{"formula": "PtNi2Cu5", "sg": "No. 6", "case": "under 6 GPa", "xc": "GGA-PBEsol", "theoretical band gap [eV]": 0.00}